First-principles data

Q: What does vdW-DF2 give for Zn4SSeTe2 (C2/m)?
A: The DOS near E$_F$ (about ±0.2 eV) is 0.316 states/eV per atom.

Q: What does DFT-PBEsol give for Pd$_6$FeMg (No. 63)?
A: The E$_f$ is -0.26 eV/atom.

Q: What does DFT-PBEsol give for BaNi3Si (P4/nmm)?
A: The theoretical E$_{gap}$ is 0.00 eV.

Task: estimate the r²SCAN+D3(BJ) result for gray As (remark: doubtful: the k-mesh, or the interpolation on it, may be too coarse).
Answer: DOS near E$_F$ (about ±0.2 eV) 0.079 states/eV per atom

Task: estimate the DFT-r2SCAN result for RaCr2Bi2 (I4/mmm) (at 2 GPa).
Answer: change in cell volume -4.421 %

Task: estimate the DFT-PBEsol result for Al$_4$Pd$_5$Mg (No. 123) (under biaxial strain of -1% in the (100) plane) (remark: doubtful).
Answer: total energy per atom referenced to zero strain 1.180 meV/atom

Task: estimate the DFT-PBEsol result for RhAuGeS$_4$ (No. 74) (under biaxial strain of -1.5% in the (100) plane).
Answer: theoretical E$_{gap}$ 0.39 eV

Task: estimate the SevenNet-0 (machine-learned potential) result for In$_2$CuAg$_2$Pt (No. 156) (remark: without LO-TO splitting).
Answer: maximum zone-center phonon frequency (no LO-TO splitting) 158 cm-1

Task: estimate the DFT-PBEsol result for Ti3Te (Pm-3n) (-1% uniaxial strain along [001]).
Answer: DOS near E$_F$ (about ±0.2 eV) 1.476 states/eV per atom, total energy per atom referenced to zero strain 1.019 meV/atom and tension-positive uniaxial stress -1.804 GPa

Q: What does DFT-HSE06 give for Pt$_2$Nb$_3$ (No. 194)?
A: The DOS near E$_F$ (about ±0.2 eV) is 0.655 states/eV per atom.

Task: estimate the DFT-HSE06 result for Fe$_6$C$_3$N$_2$ (No. 166) (using the Al$_6$C$_3$N$_2$ cell parameters).
Answer: DOS near E$_F$ (about ±0.4 eV) 0.266 states/eV per atom, spin polarization near the Fermi level 4.77 % and highest spin moment of any atom 3.844 μB

Task: estimate the SevenNet-l3i5 (machine-learned potential) result for Ni (Fm-3m).
Answer: bulk modulus K 216 GPa
Experimentally, Ni (Fm-3m) has a bulk modulus of 177.3 GPa (fcc).

Task: estimate the DFT-HSE06 result for ordered AgCl$_{0.5}$I$_{0.5}$ (No. 156) (+0.5% uniaxial strain parallel to [11$\bar{2}$0]).
Answer: theoretical smallest direct gap 1.654 eV

Task: estimate the PET-MAD-S 1.6 (machine-learned potential) result for InSbTe$_3$ (No. 8) (remark: doubtful: it includes the strain energy of another functional's geometry).
Answer: configurational energy (Cmc21 ordering taken as zero) 1.619 meV/atom

Task: estimate the DFT-HSE06 result for MnCo2B4 (Immm) (spins up-up-down-down).
Answer: theoretical E$_{gap}$ 0.00 eV

Task: estimate the DFT-HSE06 result for Cu$_5$Pt (No. 10).
Answer: DOS near E$_F$ (about ±0.2 eV) 0.217 states/eV per atom, shear modulus (VRH average) 52.12 GPa, modulus of elasticity (Hill average) 140.1 GPa, VRH Poisson's ratio 0.344, longitudinal wave speed c$_L$ in a polycrystal 4.416 km s⁻¹ and transverse elastic wave velocity in the polycrystal 2.152 km s⁻¹